Computed values

## Mn3Li8Ge4O15 [Cm]
r2SCAN+U results
density: 3.72 g/cm3
formation energy with respect to competing phases: 52 meV/atom

## CuNb3 [Pm-3n]
r2SCAN meta-GGA results
density: 8.55 g/cm3
formation energy with respect to competing phases: 75 meV/atom
cohesion energy: 5.73 eV per atom
total DOS at the Fermi energy: 1.29 per eV per atom

## SnAl2CdAs4 [I-4]
r2SCAN+rVV10 results
density: 4.84 g/cm3
formation energy with respect to competing phases: 13 meV/atom
cohesion energy: 3.45 eV per atom

## Ru3P4 [Pmn21]
r2SCAN+rVV10 results
density: 7.28 g/cm3
formation energy with respect to competing phases: 49 meV/atom
cohesion energy: 5.51 eV per atom
total DOS at the Fermi energy: 0.24 per eV per atom

## KSiNH4F14 [P1]
r2SCAN meta-GGA results
density: 2.15 g/cm3
cohesion energy: 3.42 eV per atom

## WRb4S5 [P21]
r2SCAN meta-GGA results
density: 3.15 g/cm3
formation energy with respect to competing phases: 39 meV/atom
cohesion energy: 3.72 eV per atom

## Sn2C [Pmma]
r2SCAN meta-GGA results
density: 4.78 g/cm3
formation energy with respect to competing phases: 146 meV/atom
cohesion energy: 4.57 eV per atom
total DOS at the Fermi energy: 0.16 per eV per atom

## NbTiMg2O5N [P1]
r2SCAN meta-GGA results
density: 4.37 g/cm3
formation energy with respect to competing phases: 43 meV/atom
cohesion energy: 6.12 eV per atom